Task: estimate the r²SCAN+rVV10 result for FeP<sub>3</sub>N<sub>6</sub> (I-42d).
Answer: theoretical least direct gap 1.18 eV

Q: What does r²SCAN+rVV10 give for Mg<sub>2</sub>MoSe<sub>3</sub> (P4/nmm)?
A: The density is 5.04 g/cm³, the energy above competing phases is 137 meV/atom, the cohesive energy is 3.99 eV/atom and the states at Fermi level is 0.15 per eV per atom.

Task: estimate the DFT (r2SCAN) result for the (211) surface of ErFe4Si2 (Pnnm).
Answer: surface energy 2.04 J/m²

Q: What does DFT (r2SCAN) give for LiMn<sub>2</sub>Si<sub>4</sub>B<sub>24</sub> (P1)?
A: The theoretical band gap is 0.34 eV.

Task: estimate the r²SCAN+U result for NiSc<sub>3</sub>O<sub>6</sub> (P-3m1).
Answer: density 4.04 g/cm³, energy above competing phases 257 meV/atom and states at Fermi level 0.16 per eV per atom

Task: estimate the r²SCAN+rVV10 result for AlSn<sub>2</sub>Se<sub>5</sub>F (P2/m).
Answer: density 5.09 g/cm³, energy above competing phases 30 meV/atom, cohesive energy 3.81 eV/atom and states at Fermi level 0.05 per eV per atom

Task: estimate the DFT (r2SCAN) result for Nb3Mn2FeC (Fd-3m).
Answer: shear modulus 116 GPa and Young's modulus 285 GPa

Q: What does r²SCAN+rVV10 give for ZnGa(CN<sub>2</sub>)N (P222<sub>1</sub>)?
A: The formation energy is -0.27 eV per atom.

Q: What does DFT (r2SCAN) give for Ti<sub>4</sub>Cu<sub>8</sub>Al<sub>3</sub>Sb (Pm-3m)?
A: The shear modulus is 52 GPa and the Young's modulus is 139 GPa.

Q: What does DFT (r2SCAN) give for K36CrAg17Sb18 (P-1)?
A: The volume is 34.3 Å³ per atom.

Q: What does DFT (r2SCAN) give for BaTi2As2 (I4/mmm)?
A: The bulk modulus is 61 GPa.

Task: estimate the DFT (r2SCAN) result for CuHgF<sub>7</sub> (P-1).
Answer: net magnetic moment 0.00 μB per atom

Q: What does r²SCAN+U+rVV10 give for BiCoMn<sub>2</sub>O<sub>6</sub> (Pbcm)?
A: The net magnetic moment is 0.00 μB per atom.

Task: estimate the r²SCAN+rVV10 result for the Na<sub>4</sub>CdO<sub>3</sub>(010) surface (Cc).
Answer: surface energy 0.78 J/m²

Task: estimate the r²SCAN+rVV10 result for Ga2SiS5 (P21/c).
Answer: formation energy -0.77 eV per atom

Task: estimate the DD-r²SCANH with spin-orbit coupling result for InPaO<sub>4</sub> (P2/c).
Answer: excess of the least direct gap over the band gap by DD-r2SCANH 0.18 eV

Q: What does hybrid DFT (HSE06) give for HfW<sub>4</sub>O<sub>12</sub> (P-1)?
A: The largest atomic moment is 0.32 μB and the magnetisation is 0.00 T.

Q: What does DFT (r2SCAN) give for the La<sub>2</sub>Tc<sub>2</sub>O<sub>7</sub>(110) surface (Fd-3m)?
A: The surface energy is 1.23 J/m².

Q: What does DFT (r2SCAN) give for Zr4NiSi4 (C2/m)?
A: The formation energy is -0.97 eV per atom.

Q: What does DFT (r2SCAN) give for Sr<sub>3</sub>Fe<sub>3</sub>N<sub>5</sub> (P-1)?
A: The shear modulus is 46 GPa and the Young's modulus is 119 GPa.

Q: What does r²SCAN+U give for LiFe<sub>2</sub>SbO<sub>6</sub> (Cmc2<sub>1</sub>)?
A: The lead of the best altermagnetic order over the best other is -4.3 meV per magnetic atom.

Task: estimate the DFT (r2SCAN) result for calcium difluoride (P6<sub>3</sub>/m).
Answer: formation energy -4.09 eV per atom
When CaF2 (Fm-3m) is measured, the formation enthalpy is -290.3 kcal/mol.

Q: What does AMSET (on r²SCAN's bands) give for LiGa<sub>2</sub>AsSe<sub>2</sub> (I-4m2) (light: 520, lifetime: 1, gap: HSE06, bands: semilocal)?
A: The mobility of electrons in the cell is 461.3 cm²/(V s) and the mobility of holes in the cell is 52.9 cm²/(V s).

Task: estimate the r²SCAN+rVV10 result for VPdCuP<sub>2</sub> (Pmm2) (remark: the magnetic order is undecided).
Answer: net magnetic moment 0.00 μB per atom

Task: estimate the r²SCAN+U+rVV10 result for CoInF<sub>7</sub> (Cm).
Answer: largest atomic moment 3.16 μB, magnetisation 0.00 T and lead of parallel spins over the best other order -36 meV per magnetic atom

Q: What does the RPA on a second structure type (on r²SCAN's orbitals) give for aluminium nitride (F-43m) (type: rock salt)?
A: The relative energy of the rock-salt form by the RPA is 125 meV per atom.

Q: What does DFT (r2SCAN) give for the LuScVFe<sub>3</sub>(010) surface (Cmc2<sub>1</sub>)?
A: The work function is 3.36 eV.

Task: estimate the r²SCAN+U+rVV10 result for CoSbO<sub>3</sub> (Pca2<sub>1</sub>).
Answer: formation energy -1.43 eV per atom

Task: estimate the DFT-PBEsol result for CaMnN2 (P21/c).
Answer: density 3.98 g/cm³, energy above competing phases 3 meV/atom and states at Fermi level 0.58 per eV per atom

Task: estimate the r²SCANh result for BaTa<sub>4</sub>O<sub>11</sub> (P6<sub>3</sub>22).
Answer: theoretical least direct gap 4.94 eV, theoretical band gap with spin-orbit coupling 4.61 eV, density 8.06 g/cm³ and energy above competing phases 12 meV/atom

Q: What does r²SCAN+rVV10 give for K<sub>2</sub>SiC<sub>23</sub>N(PF<sub>6</sub>)F<sub>6</sub> (P1)?
A: The shear modulus is 55.4 GPa and the Young's modulus is 136 GPa.

Task: estimate the r²SCAN+DMFT at 300 K with a fixed double counting, paramagnetic result for Ti2MoMn (Fm-3m) (double counting: fixed, bands: r2scan, kelvin: 300).
Answer: paramagnet's gap by DMFT 0.0 eV, paramagnet's largest lasting local moment along one axis by DMFT 1.05 μB and largest instantaneous local moment along one axis by DMFT 2.34 μB